Computed values

optB86b-vdW gives Mn4FeCoGe2 (space group P-4m2, tetragonal) (superlattice, 2/2 stacking) (remark: doubtful: it includes the strain energy of another functional's geometry) an enthalpy of formation of -0.16 eV/atom.
r2SCAN+D3(BJ) predicts that 1T-niobium disulfide has an electronic DOS in a window of about ±0.4 eV centered on the Fermi energy of 0.517 states/eV per atom.
r2SCAN+D3(BJ) predicts that GeSeS (space group Pc, monoclinic) (superlattice, 1/1 stacking) has an effective mass of electrons of 0.63 m_0.
HISS predicts that a sheet of NiO2 (two layers, parallel, O over Ni) has a CBM depth below vacuum of 6.89 eV.
GAM gives CuHg2GaSe4 (space group I-42m, tetragonal) a cell volume per atom of 28.3 Å³ per atom.
MACE-MPA-0 (machine-learned potential) gives SnPbSb2O4ICl (space group Amm2, orthorhombic) (superlattice, 1/1 stacking) a Debye temperature from elastic constants of 181.1 K.
r2SCAN predicts that TaIr (space group P4/mmm, tetragonal) has a ρ of 19.49 g/cm^3, a mean NN distance of 2.800 Å, a unit cell dimension a of 2.872 Å, a lattice constant c of 3.854 Å and a mean nearest-neighbour (NN) distance of tantalum for a coordination number of 12 of 2.824 Å.
PBEsol predicts that Ta5V5Cu2 (space group Pmmm, orthorhombic) (superlattice, 1/1 stacking) has an enthalpy of formation of 0.13 eV/atom.
AM05 predicts that LiLaCu2P2 (space group P-3m1, trigonal) has a cell volume per atom of 15.6 Å³ per atom.
AM05 gives ZrV2C (space group Cmcm) an electronic DOS in a window of about ±0.4 eV centered on the Fermi energy of 0.824 states/eV per atom.
PBEsol predicts that Ba2CPNBr2 (space group Cm, monoclinic) has a median of the energy distribution of optical transitions of 6.409 eV.
HSE06+D3(BJ) predicts that NbMoS4 (space group R3m) (1 + 1 superlattice) has a cell volume per atom of 17.1 Å³ per atom.